PBEsol on HSE06 geometries gives Al on Ga's site next to Mn on Ga's site in wurtzite GaN (space group P63mc) (charge -1, spin 5/2, about C1 symmetry, nucleus: Ga with 4 N at 1.90 to 1.96 Å, 3.2 Å from the atom with the most spin) (remark: the isotropic part lacks core polarization) an isotropic ⁶⁹Ga hyperfine coupling a of 11.6 MHz and an axial ⁶⁹Ga hyperfine coupling b (A∥ = a + 2b) of 0.57 MHz.